DFT results

[DFT (PBEsol)] trigonal intermetallic Ta₃Cr₂Mo₄ (space group P3̄m1, No. 164) (remark: doubtful): DOS within ~0.2 eV of EF = 0.580 states/eV per atom